First-principles data

Compound, Case, Functional, Remark, ΔE_diss(0 K) [eV]
gas-phase bond fission of C2H5I yielding CH2ICH2 + H, parent molecule: iodoethane, r2SCAN-D4//ωB97X-D3(BJ), not checked against measurements, 3.81
gas-phase bond fission of InF3(C2H4) yielding InF2(C2H4) + F, -, ωB97M-V//ωB97X-D3(BJ), not checked against measurements, 4.68
gas-phase dissociation ZrCp(NMe2) → Zr(NMe2) + Cp, -, ωB97M-V//ωB97X-D3(BJ), not checked against measurements; a ground state's spin is unsure, 4.37
the gas-phase dissociation GaMe2(OH) → GaMe2 + OH, -, ωB97M-V//ωB97X-D3(BJ), not checked against measurements, 4.64